Task: estimate the DFT-LDA result for TiB [Cmcm].
Answer: N(E) within ~0.2 eV of E<sub>F</sub> 0.546 states/eV per atom and average v<sub>F</sub> 3.598 10⁵ m/s

Q: What does r2SCAN50 give for AlIn<sub>3</sub>P<sub>3</sub>Sb [Pmm2, orthorhombic] (+2% biaxial strain in the (100) plane)?
A: The computed direct band gap is 3.146 eV, the E(ε) − E(0) is 9.612 meV atom⁻¹ and the average in-plane normal stress (+ tensile, − compressive) is 2.953 GPa.